When TaNbW2As8 (space group Cm) is calculated with r2SCAN meta-GGA, the mean distance from W to its 11 nearest neighbours is 2.824 Å.